Computed values

## baddeleyite (ZrO2), La_Zr-Ti_Zr pair, defect charge of -1
r2SCAN meta-GGA results
Bader effective charge of an individual O atom at a distance of 0.9 Å from the defect center: -1.21 e
Bader effective charge of an individual O atom at a distance of 2.1 Å from the defect center: -1.28 e
Bader effective charge of an individual O atom at a distance of 2.4 Å from the defect center: -1.24 e
Bader effective charge of an individual O atom at a distance of 2.6 Å from the defect center: -1.35 e
Bader effective charge of an individual Zr atom at a distance of 3.0 Å from the defect center: 2.64 e
Bader effective charge of an individual Zr atom at a distance of 3.1 Å from the defect center: 2.65 e

## ZrSiO4 [I41/amd], P on Si's site next to a vacancy of O, charge -3
r2SCAN meta-GGA results
Bader effective charge of an individual O atom at a distance of 1.5 Å from the defect center: -1.41 e
q_Bader(O) averaged over 2 atoms 2.1 Å from the defect center: -1.18 e
Bader effective charge of an individual Zr atom at a distance of 2.6 Å from the defect center: 2.56 e
Bader effective charge of an individual Zr atom at a distance of 2.9 Å from the defect center: 2.37 e
Bader effective charge of an individual Zr atom at a distance of 3.1 Å from the defect center: 2.71 e
q_Bader(O) averaged over 2 atoms 3.2 Å from the defect center: -1.49 e

## bare monoclinic HfO2(001), surface O atom (bonded to 2 Hf, and to C of the adsorbate; level with the adsorbate-free surface's top heavy atom) beside intact adsorbed HCOOH, coverage 0.95 per nm²
r2SCAN on r2SCAN+rVV10 geometries results
remark: the surface is metastable, as it has a lower form; at best metastable, as a reacted form is lower; a bond of the surface opens
Bader effective charge of oxygen in the ground state: -1.27 e
O Bader charge (core-hole state, incl. hole charge): -0.74 e

## hydroxylated wz-ZnO(0001) (5.6 μ-OH nm⁻²), surface O atom (bonded to Zn, and to Si of the adsorbate; 0.1 Å above the adsorbate-free surface's top heavy atom) beside the adsorbed product of the step O-H* + SiH3(NiPr2) → O-SiH3* + HNiPr2, adsorbed at a surface density of 0.92 × 10¹⁴ per cm²
r2SCAN on r2SCAN+rVV10 geometries results
remark: the slab has an unscreened polarization field; the product may have lower forms
Bader effective charge of oxygen in the ground state: -1.51 e
O Bader charge (core-hole state, incl. hole charge): -0.91 e